Calculated properties

| Compound | Symmetry | System | Functional | Result |
|---|---|---|---|---|
| hexagonal Ag$_4$Pt$_2$GaGe | P$\bar{6}$m2 | - | SevenNet-l3i5 (machine-learned potential) | elastic stiffness constant C$_{44}$ 26.33 GPa; Poisson's ratio (Voigt–Reuss–Hill average) 0.398; polycrystalline P-wave velocity 3.516 km s⁻¹; aggregate shear-wave velocity V$_S$ 1.448 km s⁻¹; elastic Debye temperature θ$_D$ 186.3 K |
| monoclinic LuWO$_4$ | P2/c | - | BEEF-vdW | volume 12 Å³/atom |
| Al2BP2As | P3m1 | +0.5% biaxial strain in the (0001) plane | PBEsol on HSE06 bands + SOC | isotropically averaged electron mobility μ$_e$ at 300 K 456.3 cm²/(V s); mean electron mobility in the plane of strain at 300 K 430.2 cm²/(V s); electron mobility μ$_e$ normal to the strain plane at 300 K 508.4 cm²/(V s); orientation-averaged mobility of holes at 300 K 277.4 cm²/(V s); mean in-plane hole mobility at 300 K (plane of strain) 384.3 cm²/(V s); out-of-plane hole mobility at 300 K (normal to the strain plane) 63.55 cm²/(V s) |
| Zr2Co | I4/mmm | - | LDA | magnetization M 0.0 Bohr magnetons per atom |